When NaCl-type BaO is calculated with SevenNet-0 (machine-learned potential), the E_form is -2.56 eV per atom. When it is measured, the formation enthalpy is -553.5 kJ/mol (NaCl type, 298 K).
When CdZn3Cu4Ag4 (#25) is calculated with PET-OMAD-S (machine-learned potential), the E_form is 0.13 eV per atom.